Calculated properties

- BaTaO₃ (Pm3̄m, no. 221): DFT-PBE (remark: doubtful) electronic density of states near the Fermi level (within about 0.4 eV) 0.227 states/eV per atom